Crystal  System  Functional  Remark  ETS − E_gas for permeation (TS: highest point of the easiest path through the glass, gas: free-gas reference state) [eV]  Bottleneck energy of the easiest diffusion path through the glass, relative to the most stable site [eV]
non-crystalline Y2Si2O7  one triplet O2 molecule, bottleneck of one cell, d(center–nearest atom) = 1.75 Å in the unperturbed host, guest–host d_min = 2.23 Å for O···O  PBE0-D3(BJ) on r²SCAN+rVV10 geometries  not checked against measurements; a learned potential made the glass; bonds of the glass change; the search can miss sites where the gas takes an electron or reacts; what the saddle joins is unconfirmed; the barrier is only a lower bound for its path; the gas is partly an ion, which semilocal DFT favours; some of the gas's spin passes to the glass; one of the path's saddles is unconfirmed, so the barrier may be too low; a lower path may be missing  3.16  2.70
non-crystalline Na2Si2O5  one Ar atom, at one cell's bottleneck, in a ring of 2 Na, 4 Si and 6 O atoms, centred 2.14 Å from the nearest atom of the undisturbed glass, closest contact Ar to O 2.58 Å  PBE0-D3(BJ) on r²SCAN+rVV10 geometries  not checked against measurements; a learned potential made the glass  1.67  1.91